DFT results

indium(III) phosphate (space group P6222) by G0W0 from r2SCAN (with r2SCAN's spin-orbit coupling added) → calculated direct QP gap (G₀W₀+SOC) 6.88 eV, calculated energy difference between the lowest direct and fundamental quasiparticle gaps (G₀W₀ including spin–orbit coupling) 0.16 eV
tetragonal barium calcium tungstate (112)/cuprite cuprous oxide (110) interface, lattice match 2 by r2SCAN+rVV10 → work of interfacial separation 1.17 J/m², closest atomic contact across the interface 1.80 Å, interface dipole barrier -1.07 eV